[r2SCAN-D4/SMD//B3LYP-D4 with no outer waters] aqueous conversion of [Ni(C2F3O2)(H2O)5]⁺ (octahedral, triplet, ligand bound by 1 carboxyl O) to [Ni(C2F3O2)(H2O)4]⁺ (octahedral, triplet, ligand bound by 2 carboxyl O), balanced by liquid water; ligand, in any protonation state: trifluoroacetate (remark: not checked against measurements): standard free energy change ΔG° at 25 °C = 22.5 kJ/mol